With HSE06 hybrid DFT, we obtain for TcPt3O6 in Cmmm a bulk modulus of 258 GPa.
With rev-vdW-DF2, we obtain for PbInN in P4/nmm a formation energy of 0.43 eV per atom.
With r2SCAN meta-GGA, we obtain for Al5Zn in Pmma a volume per atom of 15.8 Å³/atom.
Calculations on Al5Ga3P6Sb2 in Cm with HLE17 yield a directional harmonic mean hole mass ⟨1/mh*⟩⁻¹ of 0.299 m0.
With PET-OMat-S (machine-learned potential), we obtain for MgMn2Rh3 in P4/mmm a formation energy of -0.30 eV per atom.
With sX-LDA, we obtain for W2MoSe6 in P-6m2 a theoretical E_gap of 1.29 eV.
With DFT (PBEsol), we obtain for Ru2Co11NiZn2 in I4/mmm (-2% biaxial strain in the (001) plane) an a-axis lattice constant of 4.904 Å, a lattice constant c of 14.36 Å, a density ρ of 10.00 g/cm3, a mean nearest-neighbour (NN) spacing of 2.450 Å, a smallest first-neighbour distance of zinc of 2.452 Å and a largest Zn–ligand distance in the first coordination shell of 2.508 Å.
With r2SCAN meta-GGA, we obtain for In2Ga4AlSb7 in R3m (+4.5% biaxial strain in the (11-20) plane) a theoretical E_gap of 0.00 eV.
With GAM, we obtain for NbIrGe in P-42m a density of states within about 0.4 eV of the Fermi energy of 0.368 states/eV per atom.
With HSE06 hybrid DFT, we obtain for K4Cd4As2BiSb in I4mm (-1.2% biaxial strain in the (110) plane) a theoretical E_gap of 0.56 eV.
With rVV10, we obtain for C8H4N2Se2 in P21/c (at 1 GPa) a frequency of the lowest Γ-point optical mode (negative values denote imaginary frequencies) of 38.42 1/cm.
With BEEF-vdW, we obtain for Ir3AlB in R-3m (on the lattice of Ir3InB) a density of states within about 0.2 eV of the Fermi energy of 0.607 states/eV per atom.
With DFT (PBEsol), we obtain for Ag2AuAl in P4/mmm a density of states within about 0.2 eV of the Fermi energy of 0.288 states/eV per atom, a ⟨vF⟩ of 9.381 10⁵ m/s, a Hill shear modulus of 31.47 GPa, an E_VRH of 87.25 GPa, a c11 of 179.9 GPa and a c12 of 90.15 GPa.
With DFT (PBEsol), we obtain for Hf4C3 in R-3m a c33 of 348.4 GPa, a c44 of 68.86 GPa, a Poisson's ratio (Hill) of 0.250, a polycrystalline longitudinal elastic wave velocity vl of 5.099 km s⁻¹, a vt (polycrystal) of 2.945 km s⁻¹ and a ΘD (elastic) of 404.9 K.
Calculations on Hf4AlC2Se in P-6m2 with GAM yield a density of states within about 0.2 eV of the Fermi energy of 0.176 states/eV per atom.
Calculations on Hf7Mo in P4/mmm with r2SCAN meta-GGA yield a density ρ of 13.01 g/cm3, a mean nearest-neighbour (NN) spacing of 3.017 Å, an a-axis lattice constant of 3.282 Å, a lattice constant c of 15.95 Å and a mean first-shell distance ⟨R⟩ for the Hf site of 3.158 Å.
With HSE06 hybrid DFT, we obtain for LaZn2GaAl in Imm2 a density of states within about 0.2 eV of the Fermi energy of 0.231 states/eV per atom.
Calculations on MnCu3Te2Se2 in Cmm2 with HSE06 hybrid DFT yield a volume per atom of 23.8 Å³/atom.
Calculations on ScInGaCoO6 in R3 with r2SCAN+rVV10 (remark: doubtful) yield a directional harmonic mean hole mass ⟨1/mh*⟩⁻¹ of 4.196 m0.
Calculations on Mn3Pb in P63/mmc (at 2 GPa) with SevenNet-l3i5 (machine-learned potential) yield a Hill shear modulus of 63.57 GPa, an E_VRH of 152.8 GPa, a c11 of 184.7 GPa, a c12 of 71.67 GPa, a c13 of 28.71 GPa and a c33 of 153.6 GPa.
With r2SCAN meta-GGA, we obtain for S in Pm-3m (at 1.5 GPa) an a-axis lattice constant of 2.554 Å, a density ρ of 3.194 g/cm3, a mean nearest-neighbour (NN) spacing of 2.554 Å and an average nearest-neighbor distance at the 6-coordinate S site of 2.554 Å. As measured, S (rhombic α, Fddd) at ambient pressure has a density of 2.07 g/cm³ (293 K).
Calculations on BaSn in Cmcm with DFT-LDA yield a ⟨vF⟩ of 3.273 10⁵ m/s.
With vdW-DF-cx, we obtain for FeNi2Au in R-3m a theoretical E_gap of 0.00 eV.
With MACE-MPA-0 (machine-learned potential), we obtain for Sn3ZrO in Pm-3m a Hill shear modulus of 38.70 GPa, an E_VRH of 106.2 GPa, a c11 of 192.1 GPa, a c12 of 111.9 GPa, a c44 of 37.80 GPa and a Poisson's ratio (Hill) of 0.372.